Calculated properties

gas-phase reaction Mo(CO)5(PH3) → Mo(CO)5 + PH3 by a collision-limit estimate on ωB97M-V//PBE0-D3(BJ) (remark: not checked against measurements) -> log10 of an upper bound on the high-pressure rate constant in s⁻¹ (200 °C) 1.5, log10 of an upper bound on the high-pressure rate constant in s⁻¹ (300 °C) 4.1, log10 of an upper bound on the high-pressure rate constant in s⁻¹ (400 °C) 6.0
diamond cubic Si (Fd-3m), interstitial Fe, charge 0, spin 1, about Td symmetry, nucleus: Si with 4 Si at 2.34 to 2.38 Å and 1 Fe at 2.40 Å, 2.4 Å from the atom with the most spin, mean of 4 alike by HSE06 (remark: the isotropic part lacks core polarization) -> isotropic ²⁹Si hyperfine coupling a 2.34 MHz, axial ²⁹Si hyperfine coupling b (A∥ = a + 2b) 2.11 MHz